First-principles data

At the PBEsol level, PbCuO2 (space group Cmmm) (remark: without LO-TO splitting) shows a top zone-centre optical mode of 499 1/cm.
According to PET-OMat-S (machine-learned potential), Y3Mn3Zn2N2 (space group R-3m) (remark: without LO-TO splitting) has a top zone-centre optical mode of 483 1/cm.
According to EAM (force field), Pt4Co2PdNi (space group Amm2) (remark: without LO-TO splitting) has a top zone-centre optical mode of 235 1/cm.
According to PBEsol, Cs2ZnI4 (cesium tetraiodozincate) (space group P21/m) (remark: without LO-TO splitting) has a top zone-centre optical mode of 183 1/cm.
According to MACE-MPA-0 (machine-learned potential), Ag2PbMo2O8 (space group R-3m) (remark: without LO-TO splitting) has a top zone-centre optical mode of 858 1/cm.
According to rVV10, C6H5N3OS (space group P21) (remark: without LO-TO splitting) has a top zone-centre optical mode of 3128 1/cm.
According to SOGGA, TaMoNiAl (space group F-43m) (remark: without LO-TO splitting) has a top zone-centre optical mode of 307 1/cm.
At the r²SCAN level, BaNbB4 (space group P6/mmm) (remark: without LO-TO splitting) shows a top zone-centre optical mode of 742 1/cm.
At the PET-OMAD-S (machine-learned potential) level, Sc2NbSb (space group Ama2) (remark: without LO-TO splitting) shows a top zone-centre optical mode of 291 1/cm.
At the PET-OMAD-S (machine-learned potential) level, HfZr2N2 (space group Immm) (remark: without LO-TO splitting) shows a top zone-centre optical mode of 550 1/cm.
At the r2SCAN+D3(BJ) level, C10H16O5 (space group P1) (at 2 GPa) (remark: without LO-TO splitting) shows a top zone-centre optical mode of 3459 1/cm.
According to MACE-MPA-0+D3(BJ) (machine-learned potential), GeBiTe3 (space group R-3) (remark: without LO-TO splitting) has a top zone-centre optical mode of 269 1/cm.
According to PBEsol, MgTl2Se4 (space group P-42m) (remark: without LO-TO splitting) has a top zone-centre optical mode of 291 1/cm.
According to MACE-MPA-0 (machine-learned potential), Zn3Hg3S4Te2 (space group P3m1) (remark: without LO-TO splitting) has a top zone-centre optical mode of 275 1/cm.
According to PET-OMAD-S (machine-learned potential), BePb3S2Se2 (space group R3m) (remark: without LO-TO splitting) has a top zone-centre optical mode of 402 1/cm.
At the MACE-MPA-0 (machine-learned potential) level, ordered Sc0.5In0.5N (space group Cm) (remark: without LO-TO splitting) shows a top zone-centre optical mode of 544 1/cm.